Computed values

[r²SCAN+rVV10] MgPtPdAu (space group Pmmm), substitutional lead on the magnesium site (Pb_Mg), 1-in-8 replacement: density of electronic states g(E) within roughly 0.4 eV on either side of the Fermi level = 0.465 states/eV per atom
[r²SCAN-L] MnFeBr4 (space group R-3m): density of electronic states g(E) within roughly 0.4 eV on either side of the Fermi level = 0.402 states/eV per atom, spin polarisation near the Fermi level = -97.73 %, largest atomic spin magnetic moment = 4.485 Bohr magnetons
[DFT (r2SCAN)] Sc3Ti5N8 (space group R-3m): density of electronic states g(E) within roughly 0.4 eV on either side of the Fermi level = 0.351 states/eV per atom
[SCAN+rVV10] ZrInTe (space group P4/nmm), I substituting for Te, 1 in 8: density of electronic states g(E) within roughly 0.4 eV on either side of the Fermi level = 0.467 states/eV per atom
[DFT (PBEsol)] CoRh2S4 (space group Fd-3m): density of electronic states g(E) within roughly 0.4 eV on either side of the Fermi level = 0.565 states/eV per atom
[DFT (r2SCAN)] La2Rh4AlGe3 (space group P-4m2), neutral vacancy on the rhodium sublattice (V_Rh) (site 1 of 3), periodic cell with 30 atoms: density of electronic states g(E) within roughly 0.4 eV on either side of the Fermi level = 0.592 states/eV per atom
[SG4] ZnWN2 (space group P63mc), substitutional bismuth on the tungsten site (Bi_W), 1-in-8 replacement: density of electronic states g(E) within roughly 0.4 eV on either side of the Fermi level = 0.157 states/eV per atom
[r²SCAN+rVV10] κ-Co3AlC, substitutional silicon on the aluminum site (Si_Al), 12.5% Si doping: density of electronic states g(E) within roughly 0.4 eV on either side of the Fermi level = 0.696 states/eV per atom
[DFT (PBEsol)] CaPtGe (space group Imm2), substitutional nickel on the platinum site (Ni_Pt), 1-in-8 replacement: density of electronic states g(E) within roughly 0.4 eV on either side of the Fermi level = 0.400 states/eV per atom
[BEEF-vdW] Ag3Zn4Al4 (space group P-1), neutral zinc on the aluminum site (Zn_Al) (next to 4 Ag, 3 Al and 5 Zn), periodic cell with 33 atoms: density of electronic states g(E) within roughly 0.4 eV on either side of the Fermi level = 0.309 states/eV per atom
[MS-B86bl] Pd7Cu (space group Fm-3m), substitutional iron on the copper site (Fe_Cu), 1-in-4 replacement (remark: doubtful): density of electronic states g(E) within roughly 0.4 eV on either side of the Fermi level = 1.159 states/eV per atom, net spin magnetic moment per cell = 13.67 Bohr magnetons
[DFT (r2SCAN)] YScCSe (space group P-3m1), substitutional arsenic on the carbon site (As_C) (next to 6 Sc), 1-in-8 replacement: density of electronic states g(E) within roughly 0.4 eV on either side of the Fermi level = 0.161 states/eV per atom
[DFT (r2SCAN)] Ga2B5N6P (space group R3m), substitutional carbon on the nitrogen site (C_N) (site 1 of 6), 4.17% C doping: density of electronic states g(E) within roughly 0.4 eV on either side of the Fermi level = 0.018 states/eV per atom
[hybrid DFT (HSE06)] Mg2Sc6C (space group Fm-3m), N substituting for C, 1 in 4: density of electronic states g(E) within roughly 0.4 eV on either side of the Fermi level = 0.653 states/eV per atom
[DFT (LDA)] HfTi5N5 (space group C2/m), substitutional zirconium on the titanium site (Zr_Ti) (site 1 of 3), 20% Zr doping: density of electronic states g(E) within roughly 0.4 eV on either side of the Fermi level = 0.440 states/eV per atom
[hybrid DFT (HSE06)] 4H-Ag (space group P63/mmc), substitutional copper atom (Cu_Ag) (site 2 of 2), 1-in-36 replacement: density of electronic states g(E) within roughly 0.4 eV on either side of the Fermi level = 0.239 states/eV per atom
[TM] Fe2Co5Ni (space group I4/mmm): density of electronic states g(E) within roughly 0.4 eV on either side of the Fermi level = 0.870 states/eV per atom, spin polarisation near the Fermi level = -60.70 %, largest atomic spin magnetic moment = 2.694 Bohr magnetons
[DFT (r2SCAN)] MnFeGe (space group Pnma), substitutional silicon on the germanium site (Si_Ge), 25% Si doping: density of electronic states g(E) within roughly 0.4 eV on either side of the Fermi level = 0.366 states/eV per atom, spin polarisation near the Fermi level = -29.33 %, net spin magnetic moment per cell = 20.57 Bohr magnetons, largest atomic spin magnetic moment = 3.265 Bohr magnetons
[hybrid DFT (HSE06)] Zr3NbAl12 (space group P4mm), neutral zirconium on the aluminum site (Zr_Al) (site 1 of 8), periodic cell with 64 atoms: density of electronic states g(E) within roughly 0.4 eV on either side of the Fermi level = 0.259 states/eV per atom
[DFT (r2SCAN)] Hf8C5N3 (space group R-3m): density of electronic states g(E) within roughly 0.4 eV on either side of the Fermi level = 0.192 states/eV per atom
[HSE12s] Mo2RuNiSi2 (space group R3m), neutral vacancy on the ruthenium sublattice (V_Ru), periodic cell with 24 atoms: density of electronic states g(E) within roughly 0.4 eV on either side of the Fermi level = 0.381 states/eV per atom, spin polarisation near the Fermi level = 67.71 %, net spin magnetic moment per cell = 3.991 Bohr magnetons, largest atomic spin magnetic moment = 0.804 Bohr magnetons
[DFT (r2SCAN)] ScNi4As2 (space group P42/mnm), Y substituting for Sc, 1 in 4: density of electronic states g(E) within roughly 0.4 eV on either side of the Fermi level = 0.712 states/eV per atom
[hybrid DFT (HSE06)] NiCu2Al3 (space group P4/mmm), substitutional gold on the copper site (Au_Cu), 1-in-8 replacement: density of electronic states g(E) within roughly 0.4 eV on either side of the Fermi level = 0.169 states/eV per atom
[DFT (r2SCAN)] NiPtBi2O8 (space group P2/m), substitutional zirconium on the bismuth site (Zr_Bi), 1-in-4 replacement: density of electronic states g(E) within roughly 0.4 eV on either side of the Fermi level = 0.292 states/eV per atom, spin polarisation near the Fermi level = 13.83 %, net spin magnetic moment per cell = 3.162 Bohr magnetons, largest atomic spin magnetic moment = 1.332 Bohr magnetons